At the r2SCAN+U level, Ag2NiF4 (Pbam) shows an rms atomic displacement of silver per Cartesian direction at 0 K of 0.047 Å, an rms atomic displacement of nickel per Cartesian direction at 0 K of 0.042 Å and an rms atomic displacement of fluorine per Cartesian direction at 0 K of 0.065 Å. According to DFT (r2SCAN), TiFeIrGa (F-43m) has an rms atomic displacement of titanium per Cartesian direction at 0 K of 0.038 Å, an rms atomic displacement of iron per Cartesian direction at 0 K of 0.038 Å, an rms atomic displacement of iridium per Cartesian direction at 0 K of 0.026 Å and an rms atomic displacement of gallium per Cartesian direction at 0 K of 0.037 Å. According to DFT (r2SCAN), Co3Al3Si4 (Im-3m) has an rms atomic displacement of cobalt per Cartesian direction at 0 K of 0.036 Å, an rms atomic displacement of aluminum per Cartesian direction at 0 K of 0.054 Å and an rms atomic displacement of silicon per Cartesian direction at 0 K of 0.048 Å. At the r2SCAN+U level, Sr2CoInO5 (Cmc21) shows an rms atomic displacement of strontium per Cartesian direction at 0 K of 0.040 Å, an rms atomic displacement of cobalt per Cartesian direction at 0 K of 0.044 Å, an rms atomic displacement of indium per Cartesian direction at 0 K of 0.034 Å and an rms atomic displacement of oxygen per Cartesian direction at 0 K of 0.058 Å. According to DFT (r2SCAN), TiRhSn (Cm) has an rms atomic displacement of titanium per Cartesian direction at 0 K of 0.042 Å, an rms atomic displacement of rhodium per Cartesian direction at 0 K of 0.035 Å and an rms atomic displacement of tin per Cartesian direction at 0 K of 0.034 Å. At the DFT (r2SCAN) level, CaTi2O5 (Pbam) shows an rms atomic displacement of calcium per Cartesian direction at 0 K of 0.049 Å, an rms atomic displacement of titanium per Cartesian direction at 0 K of 0.039 Å and an rms atomic displacement of oxygen per Cartesian direction at 0 K of 0.056 Å. At the r2SCAN+rVV10 level, Ag<sub>2</sub>GaAlSe<sub>4</sub> (No. 82) shows an rms atomic displacement of silver per Cartesian direction at 0 K of 0.056 Å, an rms atomic displacement of gallium per Cartesian direction at 0 K of 0.046 Å, an rms atomic displacement of aluminum per Cartesian direction at 0 K of 0.053 Å and an rms atomic displacement of selenium per Cartesian direction at 0 K of 0.046 Å. At the r2SCAN+rVV10 level, stannite Cu<sub>2</sub>CdSnTe<sub>4</sub> shows an rms atomic displacement of copper per Cartesian direction at 0 K of 0.054 Å, an rms atomic displacement of cadmium per Cartesian direction at 0 K of 0.047 Å, an rms atomic displacement of tin per Cartesian direction at 0 K of 0.040 Å and an rms atomic displacement of tellurium per Cartesian direction at 0 K of 0.041 Å. At the DFT (r2SCAN) level, lithium hexafluorozirconate (No. 162) shows an rms atomic displacement of lithium per Cartesian direction at 0 K of 0.087 Å, an rms atomic displacement of zirconium per Cartesian direction at 0 K of 0.036 Å and an rms atomic displacement of fluorine per Cartesian direction at 0 K of 0.063 Å. According to DFT (r2SCAN), LuBiO<sub>4</sub> (No. 15) has an rms atomic displacement of lutetium per Cartesian direction at 0 K of 0.030 Å, an rms atomic displacement of bismuth per Cartesian direction at 0 K of 0.028 Å and an rms atomic displacement of oxygen per Cartesian direction at 0 K of 0.057 Å. According to r2SCAN+U, AlVAsO<sub>6</sub> (No. 102) has an rms atomic displacement of aluminum per Cartesian direction at 0 K of 0.042 Å, an rms atomic displacement of vanadium per Cartesian direction at 0 K of 0.035 Å, an rms atomic displacement of arsenic per Cartesian direction at 0 K of 0.031 Å and an rms atomic displacement of oxygen per Cartesian direction at 0 K of 0.049 Å. At the r2SCAN+U level, β-lithium iron phosphate shows an rms atomic displacement of lithium per Cartesian direction at 0 K of 0.089 Å, an rms atomic displacement of iron per Cartesian direction at 0 K of 0.042 Å, an rms atomic displacement of phosphorus per Cartesian direction at 0 K of 0.039 Å and an rms atomic displacement of oxygen per Cartesian direction at 0 K of 0.056 Å.